DFT results

Crystal & Symmetry & Functional & Ratio of absorption cross-section to particle volume for a small sphere suspended in water at wavelengths of 400 to 700 nm [μm²/μm³] & Ratio of absorption cross-section to particle volume for a small sphere suspended in water at wavelengths of 700 to 1350 nm [μm²/μm³] \\
\hline
monoclinic Mg4Sc3S8 & #12 & r2SCAN & 1.2 & 5.0 \\
WC-type molybdenum monocarbide & - & r2SCAN & 5.5 & 3.2 \\
tetragonal Ti2V2Ir & #139 & r2SCAN & 11 & 3.7 \\
tetragonal BaLa2YRu & #123 & r2SCAN & 16 & 7.1 \\
tetragonal Sc2Ir5GaB2 & #127 & r2SCAN & 9.8 & 4.0 \\
monoclinic YZrCu & #12 & r2SCAN & 18 & 4.0 \\
cubic ZrMoFe4 & #216 & r2SCAN & 11 & 3.4 \\
hexagonal V4AuGeC2 & #187 & r2SCAN & 16 & 4.1 \\
Ti3Rh4Zn & P4/mmm & r2SCAN & 8.2 & 5.8 \\
Ca2MgIn & Cmcm & r2SCAN & 35 & 4.7 \\
tetragonal LaPdGeP & #129 & r2SCAN & 11 & 11 \\
BaYS2 & R-3m & r²SCAN+rVV10 & 9.7 & 43 \\
monoclinic ruthenium monosilicide (RuSi) & #14 & r2SCAN & 8.1 & 5.2 \\
monoclinic Pd3AgAu4 & #12 & r2SCAN & 21 & 5.0 \\
tetragonal VRuIr2 & #123 & r2SCAN & 6.1 & 2.4 \\
Sr2Au6AlSi & R-3m & r2SCAN & 26 & 5.2 \\
orthorhombic Sr3Zn2Si3 & #63 & r2SCAN & 16 & 6.6 \\
cubic Ag6InO8Cl & #225 & r2SCAN & 16 & 14 \\
orthorhombic CaCu2GaAl & #44 & r2SCAN & 26 & 4.2 \\
orthorhombic Ba2SnBiSb & #59 & r²SCAN+rVV10 & 15 & 4.3 \\
tetragonal ScNi2P2 & #129 & r2SCAN & 15 & 5.5 \\
La5AuGa4 & P4/mmm & r2SCAN & 18 & 3.8 \\
AlB2-type magnesium diboride & - & r2SCAN & 38 & 3.8 \\
tetragonal CaHfIr2Al & #119 & r2SCAN & 15 & 7.0 \\
orthorhombic YRhGe2 & #71 & r2SCAN & 14 & 6.6 \\
La2Pt4In5 & Fmmm & r2SCAN & 18 & 6.6 \\
Sc4Pd2AuZn & R-3m & r2SCAN & 27 & 8.5 \\
cubic MgZrNiPt & #216 & r2SCAN & 18 & 7.9 \\
cubic Sr3Rh4As4 & #217 & r2SCAN & 21 & 6.6 \\
hexagonal YPdPtAl & #186 & r2SCAN & 25 & 4.8 \\
WRu3 & I4/mmm & r2SCAN & 7.8 & 2.5 \\
orthorhombic CaLaCu3 & #63 & r2SCAN & 30 & 4.0 \\